First-principles data

According to evGW0@r2SCAN, rhombohedral ordered CaHg₀.₅Zn₀.₅S₂ (space group R3m) has a calculated smallest direct gap of 2.183 eV. At the LDA level, PNO (space group Cc) shows a calculated smallest direct gap of 5.524 eV. According to HSE12+SOC, rhombohedral BaSiO₃ (barium metasilicate) (space group R-3m) has a calculated smallest direct gap of 6.163 eV. At the LDA (VWN) level, monoclinic Cs2 I4 In1 Tl1 (space group P2/m) shows a calculated smallest direct gap of 2.525 eV.